Computed values

Task: estimate the DFT-r2SCAN result for Si2MoWO10 (P-1) (remark: doubtful: the cell and its end members may not have kept one structure).
Answer: mixing enthalpy with respect to C2/c SiWO5 and C2/c SiMoO5 0.442 meV/atom